{"compound": "single gas-phase pair of neutral Ne and Mn atoms", "system": "lowest-energy electronic solution found, head-on encounter, energy as ECM", "method": "scalar-relativistic Hartree-Fock", "remark": "not checked against measurements", "r_min at 1000 eV [Å]": 0.4035, "r_min at 3000 eV [Å]": 0.2542}
{"compound": "monoclinic HfO2", "space_group": "P21/c", "system": "interstitial Ta, net spin 0 μB at charge +3 and 1 μB at charge +2", "method": "r²SCAN", "remark": "the spin is unsure; a lower electronic state was found; the host also self-traps holes; such values missed their lab check", "emission linewidth at 0 K for hole capture by the +2 charge state [eV]": 0.46}